Q: What does GGA-PBEsol give for ordered Sn0.5Ge0.5Se (space group Cm)?
A: The density is 6.053 g cm⁻³, the nearest-neighbor distance averaged over all atoms is 2.757 Å, the cell parameter a is 7.077 Å, the unit-cell parameter b is 4.060 Å, the c lattice constant is 7.070 Å and the conventional unit cell angle β is 109.4 °.